When ZnGa2 (I4/mmm) is calculated with r²SCAN, the formation energy is 0.12 eV/atom. When the thallium protactinium chloride TlPaCl$_5$ (C2/c, #15) is calculated with r2SCAN+rVV10, the formation energy is -1.95 eV/atom.